DFT results

r2SCAN on r2SCAN+rVV10 geometries run on amorphous Si3N4 (NH2: 4.3 nm⁻², NH: 4.3 nm⁻²), surface N atom (bonded to H, N and Si; donating an H bond to N; 1.6 Å below the adsorbate-free surface's top heavy atom) beside reacted F2 (split into 2 × F (on Si)), coverage = 0.86/nm2 (remark: one small patch, and a learned potential made the glass; the surface is metastable, as it has a lower form; other products may be lower) finished: Bader atomic charge q(N) in the electronic ground state = -1.24 e, Bader atomic charge q(N) in the core-hole final state, hole charge counted = -1.10 e